Simulation summary

LAK on r²SCAN geometries run on low-density amorphous InGaZnO4 (4.75 g/cm³), O atom (bonded to 2 In and 2 Zn at 1.99 to 2.19 Å), defect-free, melt-quenched sample 6 (remark: such values missed their lab check; a learned potential made the glass) finished: quadrupole coupling C_Q of ¹⁷O = -1.86 MHz